Simulation summary

Within HSE06+D3(BJ), Pt4Se7Te [P3m1] is found to have a computed energy gap of 0.0 eV.
UCd2P2O10 [C2/m] was studied in HISS, where its computed energy gap equals 4.7 eV.